Simulation summary

compound & system & theory & remark & log10 of the forward rate constant from the adsorbed state (s⁻¹) at 250 °C \\
\hline
aminated monoclinic HfO2(001), with 3.8 bridging NH2 and 3.8 bridging OH per nm² & reaction [C6H5N]H* + HfCl4 → [C6H5N]HfCl3* + HCl at a full inhibitor layer of aniline (bound by aniline + NH2* → C6H6N* + NH3; 3.8 per nm²), less one molecule per cell,, 1.06 nm² cell, gas at 10 Pa & transition-state theory on rev-vdW-DF2//r2SCAN+rVV10 & not checked against measurements; from a constrained structure, not a true saddle; the slab has a lower form; the true top may be higher; with estimated vibrations & 1.3 \\
amorphous SiO2 surface bearing 4.1 OH groups per nm² & reaction O-[C3H9Si]* + Ni(dmap)2 → O-Ni(dmap)* + [C3H9Si]dmap (Ni(dmap)2 = bis(1-dimethylamino-2-propoxo)nickel) at a full inhibitor layer of (dimethylamino)trimethylsilane (bound by SiMe3(NMe2) + H* → SiC3H9* + C2H7N; 2.8 per nm²), less one molecule per cell,, 1.45 nm² cell, gas at 10 Pa & transition-state theory on ωB97M-V//r2SCAN+rVV10 & not checked against measurements; one patch of a glass that a learned potential made; the slab has a lower form; with estimated vibrations & -16.0 \\
pristine Ru(0001) & reaction Ru(tmm)(CO)3 → C7H5O3Ru* + H* (by C-H scission; Ru(tmm)(CO)3 = tricarbonyl(trimethylenemethane)ruthenium) at a full inhibitor layer of 1-octanethiol (bound by OctSH → C8H17S* + ½ H2; 5.7 per nm²), less one molecule per cell,, 1.57 nm² cell, gas at 10 Pa & transition-state theory on rev-vdW-DF2//r2SCAN+rVV10 & not checked against measurements; a higher saddle may lie on the way; from a constrained structure, not a true saddle; the inhibitors move aside, over an unknown barrier; the reference layer relaxed to a lower form; the top may be a constrained point on the way into the layer; with estimated vibrations & -3.4 \\
pristine W(110) & reaction [C4H9S]* + HfCl4 → Cl* + [C4H9S]HfCl3 at a full inhibitor layer of butanethiol (bound by BuSH → C4H9S* + ½ H2; 6.1 per nm²), 1.48 nm² cell, gas at 10 Pa & transition-state theory on optB88-vdW//r2SCAN+rVV10 & not checked against measurements; from a constrained structure, not a true saddle; the top may be a constrained point on the way into the layer; with estimated vibrations & -29.1 \\